PBEsol+SOC predicts that BaSrLa2CoTe2O12 (R3) (remark: doubtful: it includes the strain energy of another functional's geometry) has an energy of mixing from Ba2La2CoTe2O12 and Sr2La2CoTe2O12 in the R-3 structure of 2.263 meV/atom.